compound; space group; system; method; remark; result
Mn4NbZr; F-43m, cubic; titanium-on-niobium substitution, 1 in 4; PBEsol; -; "near-Fermi-level density of states (DOS, window half-width ≈ 0.4 eV) 1.317 states/eV per atom; spin polarization ratio near the Fermi energy 13.97 %; total spin moment per cell 10.7 Bohr magnetons; maximum spin magnetic moment on a single atom 0.780 Bohr magnetons"
Cu4La2CaSi4; Immm, orthorhombic; neutral copper vacancy defect (4-fold site), 33-atom cell; r²SCAN+SOC; -; near-Fermi-level density of states (DOS, window half-width ≈ 0.4 eV) 0.440 states/eV per atom
CrB-type ZrAl; Cmcm; Na substituting for Zr, 1 in 12; SG4; -; near-Fermi-level density of states (DOS, window half-width ≈ 0.4 eV) 0.760 states/eV per atom
WTi2SiC4; Pm; neutral C vacancy (next to 2 Si and 2 W), 32-atom cell; r2SCAN; -; near-Fermi-level density of states (DOS, window half-width ≈ 0.4 eV) 0.350 states/eV per atom
V3Ti7Si6; P-62m, hexagonal; -; LDA; -; "near-Fermi-level density of states (DOS, window half-width ≈ 0.4 eV) 0.884 states/eV per atom; spin polarization ratio near the Fermi energy 6.13 %; maximum spin magnetic moment on a single atom 0.563 Bohr magnetons"
CoIrScB2; I-4m2, tetragonal; neutral boron vacancy defect, 25-atom cell; HSE06; -; near-Fermi-level density of states (DOS, window half-width ≈ 0.4 eV) 0.365 states/eV per atom
HfPd6Ag; P4/mmm; Li substituting for Pd (next to 4 Ag and 8 Pd), 1 in 24; HSE06; -; near-Fermi-level density of states (DOS, window half-width ≈ 0.4 eV) 0.446 states/eV per atom
ZnFeTi4; P4/mmm, tetragonal; neutral titanium vacancy defect (13-fold site), 24-atom cell; PBEsol; -; near-Fermi-level density of states (DOS, window half-width ≈ 0.4 eV) 1.045 states/eV per atom
AgIrMoW; Pmm2, orthorhombic; neutral molybdenum on the tungsten site (next to 6 Ag, 2 Ir and 4 W), 32-atom cell; BEEF-vdW; -; near-Fermi-level density of states (DOS, window half-width ≈ 0.4 eV) 0.759 states/eV per atom
Os7Yb4Ge6; Im-3m, cubic; neutral interstitial boron, 34-atom cell; r²SCAN+SOC; -; near-Fermi-level density of states (DOS, window half-width ≈ 0.4 eV) 1.991 states/eV per atom
TaNbWMo; F-43m; -; TPSS; -; near-Fermi-level density of states (DOS, window half-width ≈ 0.4 eV) 0.742 states/eV per atom
NbHg2F6; P-31m, trigonal; -; r²SCAN+SOC; -; near-Fermi-level density of states (DOS, window half-width ≈ 0.4 eV) 0.089 states/eV per atom
AlCuPtZr; F-43m, cubic; neutral copper vacancy defect, 32-atom cell; mBEEF; -; near-Fermi-level density of states (DOS, window half-width ≈ 0.4 eV) 0.417 states/eV per atom
NiTa; P4/nmm, tetragonal; -; LDA; -; near-Fermi-level density of states (DOS, window half-width ≈ 0.4 eV) 0.567 states/eV per atom
Y4Se3S; Pm-3m; -; SCAN; -; near-Fermi-level density of states (DOS, window half-width ≈ 0.4 eV) 0.486 states/eV per atom
AlV2ScO6; R3, rhombohedral; -; PBEsol; -; "near-Fermi-level density of states (DOS, window half-width ≈ 0.4 eV) 0.463 states/eV per atom; spin polarization ratio near the Fermi energy 98.55 %; maximum spin magnetic moment on a single atom 1.597 Bohr magnetons"
Nb5Si3; Fmmm, orthorhombic; platinum-on-niobium substitution (11-fold site), 1 in 20; HSE06; -; near-Fermi-level density of states (DOS, window half-width ≈ 0.4 eV) 0.314 states/eV per atom
AlMg3Ba2; R-3m, rhombohedral; neutral magnesium vacancy defect, 24-atom cell; LDA; -; near-Fermi-level density of states (DOS, window half-width ≈ 0.4 eV) 0.824 states/eV per atom
AlCu3Ca4; Pmm2, orthorhombic; neutral calcium vacancy defect (next to 7 Cu), 32-atom cell; r²SCAN+D3(BJ)-ATM; -; near-Fermi-level density of states (DOS, window half-width ≈ 0.4 eV) 0.604 states/eV per atom
AlCuCa; I4/mmm, tetragonal; -; HSE06; -; near-Fermi-level density of states (DOS, window half-width ≈ 0.4 eV) 0.283 states/eV per atom
Y3SeS2; P-3m1, trigonal; neutral interstitial sulfur, 24-atom cell; r²SCAN+SOC; -; near-Fermi-level density of states (DOS, window half-width ≈ 0.4 eV) 0.407 states/eV per atom
Ir6CrTi; P-6m2, hexagonal; iron-on-iridium substitution (site 2 of 2), 1 in 18; HSEsol; -; "near-Fermi-level density of states (DOS, window half-width ≈ 0.4 eV) 0.528 states/eV per atom; spin polarization ratio near the Fermi energy 13.18 %; total spin moment per cell 8.35 Bohr magnetons; maximum spin magnetic moment on a single atom 3.503 Bohr magnetons"
SnAg2La5; I4/mcm, tetragonal; -; PBEsol; -; near-Fermi-level density of states (DOS, window half-width ≈ 0.4 eV) 1.335 states/eV per atom
CuPd2Mg5; Pbam, orthorhombic; -; rev-vdW-DF2; -; near-Fermi-level density of states (DOS, window half-width ≈ 0.4 eV) 0.315 states/eV per atom
TiMo3S5Se3; Cm; -; HSE06+D3(BJ); -; near-Fermi-level density of states (DOS, window half-width ≈ 0.4 eV) 0.164 states/eV per atom
Ga2BaGe2; Cmcm, orthorhombic; neutral interstitial germanium, 30-atom cell; OFR2; -; near-Fermi-level density of states (DOS, window half-width ≈ 0.4 eV) 0.223 states/eV per atom
MoP2; P2_1, monoclinic; -; r2SCAN; -; near-Fermi-level density of states (DOS, window half-width ≈ 0.4 eV) 0.164 states/eV per atom
ordered Ta0.625Nb0.375C; R-3m, rhombohedral; nitrogen-on-carbon substitution (site 1 of 4), 4.17% N; BLYP; -; near-Fermi-level density of states (DOS, window half-width ≈ 0.4 eV) 0.344 states/eV per atom
ordered Zr0.5Ti1.5N; Amm2, orthorhombic; -; HSE12; -; near-Fermi-level density of states (DOS, window half-width ≈ 0.4 eV) 0.332 states/eV per atom
CuPt; I4_1/amd, tetragonal; neutral copper vacancy defect, 32-atom cell; r2SCAN; -; near-Fermi-level density of states (DOS, window half-width ≈ 0.4 eV) 0.844 states/eV per atom
GeSi7C7Sn; P3m1, trigonal; gallium-on-silicon substitution (site 4 of 7), 1 in 21; PBEsol; doubtful: the cell isn't fully relaxed; near-Fermi-level density of states (DOS, window half-width ≈ 0.4 eV) 0.126 states/eV per atom
AlGa2N2As; Imm2, orthorhombic; magnesium-on-aluminum substitution, 1 in 5; HISS; -; near-Fermi-level density of states (DOS, window half-width ≈ 0.4 eV) 0.075 states/eV per atom